phonons alone in r²SCAN, at 300 K run on rock-salt indium(III) arsenide finished: electronic mean free path ℓ at room temperature from r²SCAN, with any spin–orbit coupling correction included = 3.2 nm, intrinsic (phonon-limited) resistivity ρe-ph at room temperature (r²SCAN plus SOC correction, if any) = 33.95 μΩ-cm
phonons alone in r²SCAN, at 300 K run on Mo2RuAl4B2 (Pmmm) finished: electronic mean free path ℓ at room temperature from r²SCAN, with any spin–orbit coupling correction included = 14.3 nm, intrinsic (phonon-limited) resistivity ρe-ph at room temperature (r²SCAN plus SOC correction, if any) = 16.21 μΩ-cm
phonons alone in r²SCAN, at 300 K run on Ba2C12HF (P-6m2, #187) finished: electronic mean free path ℓ at room temperature from r²SCAN, with any spin–orbit coupling correction included = 18.9 nm, intrinsic (phonon-limited) resistivity ρe-ph at room temperature (r²SCAN plus SOC correction, if any) = 10.09 μΩ-cm
phonons alone in r²SCAN, at 300 K run on Sc2CuN (P4/nmm) finished: electronic mean free path ℓ at room temperature from r²SCAN, with any spin–orbit coupling correction included = 7.3 nm, intrinsic (phonon-limited) resistivity ρe-ph at room temperature (r²SCAN plus SOC correction, if any) = 35.38 μΩ-cm
the Boltzmann equation for a metal (on r²SCAN's electron-phonon coupling, with PBEsol's spin-orbit correction) run on hafnium beryllium boride Hf2BeB3 (Pmm2, #25) finished: electronic mean free path ℓ at room temperature from r²SCAN, with any spin–orbit coupling correction included = 13.5 nm, phonon-limited electrical resistivity at room temperature = 9.97 μΩ-cm, electrical resistivity of a square nanowire 8 nm wide at room temperature (r2SCAN, with any SOC correction) = 20.8 μΩ-cm, Drude relaxation time at room temperature (r2SCAN, with any spin-orbit correction) = 17.2 fs, resistivity along the most resistive direction divided by that along the least resistive (r²SCAN, any spin-orbit correction included) = 1.25, lowest principal value of ρe-ph at room temperature from r2SCAN with any correction for spin-orbit interaction = 8.84 μΩ-cm
phonons alone in r²SCAN, at 300 K run on ZnTi3N2 (P63/mmc) finished: electronic mean free path ℓ at room temperature from r²SCAN, with any spin–orbit coupling correction included = 5.6 nm, intrinsic (phonon-limited) resistivity ρe-ph at room temperature (r²SCAN plus SOC correction, if any) = 49.89 μΩ-cm
phonons alone in r²SCAN, at 300 K run on ScZr4N5 (I4/m) finished: electronic mean free path ℓ at room temperature from r²SCAN, with any spin–orbit coupling correction included = 6.1 nm, phonon-limited electrical resistivity at room temperature = 15.19 μΩ-cm
phonons alone in r²SCAN, at 300 K run on Ti2CH2 (P3m1, #156) finished: electronic mean free path ℓ at room temperature from r²SCAN, with any spin–orbit coupling correction included = 12.2 nm, intrinsic (phonon-limited) resistivity ρe-ph at room temperature (r²SCAN plus SOC correction, if any) = 16.61 μΩ-cm
the Boltzmann equation for a metal (on r²SCAN's electron-phonon coupling, with PBEsol's spin-orbit correction) run on ordered Hf0.5Zr2.5N2 (C2/m, #12) finished: electronic mean free path ℓ at room temperature from r²SCAN, with any spin–orbit coupling correction included = 3.4 nm, intrinsic (phonon-limited) resistivity ρe-ph at room temperature (r²SCAN plus SOC correction, if any) = 55.38 μΩ-cm, electrical resistivity of a square nanowire 8 nm wide at room temperature (r2SCAN, with any SOC correction) = 44.0 μΩ-cm, Drude relaxation time at room temperature = 7.7 fs, resistivity along the most resistive direction divided by that along the least resistive (r²SCAN, any spin-orbit correction included) = 3.19, lowest principal value of ρe-ph at room temperature from r2SCAN with any correction for spin-orbit interaction = 33.80 μΩ-cm
phonons alone in r²SCAN, at 300 K run on Sr2C12HF (P-6m2, #187) finished: electronic mean free path ℓ at room temperature from r²SCAN, with any spin–orbit coupling correction included = 19.4 nm, intrinsic (phonon-limited) resistivity ρe-ph at room temperature (r²SCAN plus SOC correction, if any) = 8.47 μΩ-cm
the Boltzmann equation for a metal (on r²SCAN's electron-phonon coupling, with PBEsol's spin-orbit correction) run on Ag2CuSbTe4 (I-42m) finished: electronic mean free path ℓ at room temperature from r²SCAN, with any spin–orbit coupling correction included = 5.6 nm, intrinsic (phonon-limited) resistivity ρe-ph at room temperature (r²SCAN plus SOC correction, if any) = 135.68 μΩ-cm, electrical resistivity of a square nanowire 8 nm wide at room temperature (r2SCAN, with any SOC correction) = 178.6 μΩ-cm, Drude relaxation time at room temperature (r2SCAN, with any spin-orbit correction) = 15.6 fs, resistivity anisotropy ρ_max/ρ_min = 1.70, phonon-limited resistivity along the most conductive direction at room temperature = 117.00 μΩ-cm
phonons alone in r²SCAN, at 300 K run on NiSc4N3 (Cmcm) finished: electronic mean free path ℓ at room temperature from r²SCAN, with any spin–orbit coupling correction included = 13.1 nm, intrinsic (phonon-limited) resistivity ρe-ph at room temperature (r²SCAN plus SOC correction, if any) = 25.44 μΩ-cm
the Boltzmann equation for a metal (on r²SCAN's electron-phonon coupling, with PBEsol's spin-orbit correction) run on hafnium titanium boride HfTi2B6 (P6/mmm, #191) finished: electronic mean free path ℓ at room temperature from r²SCAN, with any spin–orbit coupling correction included = 36.3 nm, intrinsic (phonon-limited) resistivity ρe-ph at room temperature (r²SCAN plus SOC correction, if any) = 7.30 μΩ-cm, electrical resistivity of a square nanowire 8 nm wide at room temperature (r2SCAN, with any SOC correction) = 29.1 μΩ-cm, Drude relaxation time at room temperature (r2SCAN, with any spin-orbit correction) = 46.4 fs, resistivity along the most resistive direction divided by that along the least resistive (r²SCAN, any spin-orbit correction included) = 1.41, lowest principal value of ρe-ph at room temperature from r2SCAN with any correction for spin-orbit interaction = 6.59 μΩ-cm
phonons alone in r²SCAN, at 300 K run on CaCu2Al (R-3m) finished: electronic mean free path ℓ at room temperature from r²SCAN, with any spin–orbit coupling correction included = 16.5 nm, phonon-limited electrical resistivity at room temperature = 6.60 μΩ-cm
phonons alone in r²SCAN, at 300 K run on Mo10PSi5 (I422, #97) finished: electronic mean free path ℓ at room temperature from r²SCAN, with any spin–orbit coupling correction included = 2.5 nm, phonon-limited electrical resistivity at room temperature = 64.35 μΩ-cm
phonons alone in r²SCAN, at 300 K run on YNbB4 (P6/mmm) finished: electronic mean free path ℓ at room temperature from r²SCAN, with any spin–orbit coupling correction included = 15.2 nm, intrinsic (phonon-limited) resistivity ρe-ph at room temperature (r²SCAN plus SOC correction, if any) = 22.96 μΩ-cm